Calculated properties

Task: estimate the PBEsol at r2SCAN's lattice result for a S-for-P substitution paired with a C-for-P substitution (S_P–C_P) in zinc blende indium monophosphide (#216) (charge 0, Cs symmetry, local vibrational mode: the 3rd highest of 3, mainly a stretch of In-C).
Answer: vibrational wavenumber in the harmonic approximation using a cell with 64 sites and a single k point 500 cm^-1